Computed values

Al1 Ni2 Tb2 (space group Immm), (0 1 3) facet, NM calculation by r2SCAN meta-GGA → work function 3.4 eV
Cu2 Hg1 Se2 Sn1 Te2 (space group C2) by r2SCAN meta-GGA → formation energy per atom -0.3 eV per atom
Gd2 O9 W2 (space group P21/c) by r2SCAN meta-GGA → density ρ 8.51 g/cm3, energy relative to competing phases 0 meV per atom, energy of cohesion 6.79 eV per atom
Ba1 F8 In2 (space group C2/m), (1 0 0) facet by r2SCAN meta-GGA → specific surface energy 0.4 J/m^2